Simulation summary

According to r2SCANh+SOC, CaSe3 (Pc) has a calculated band gap Eg of 1.16 eV.
According to DFT (PBEsol), tetragonal LaLiBi₂ (#129) (cell parameters taken from LaPdBi₂) has a calculated band gap Eg of 0.00 eV.
According to DFT (PBEsol), Cd2OTe (I-42d) (-1.5% biaxial strain in the (001) plane) has a calculated band gap Eg of 0.00 eV.
According to r2SCAN meta-GGA, PtIn2 (Fm-3m) (+1.2% biaxial strain in the (111) plane) has a calculated band gap Eg of 0.00 eV.